Simulation summary

formula; symmetry; functional; bulk modulus [GPa]
triclinic C4F4S3; P-1, triclinic; HSE06+D3(BJ); 7
rhombohedral NiCo2TiO6; R3, rhombohedral; DFT-PBEsol; 246
trigonal BaNiO2; P3_121, trigonal; SevenNet-0 (machine-learned potential); 80
rhombohedral Bi2Se2S; R3m, rhombohedral; rev-vdW-DF2; 36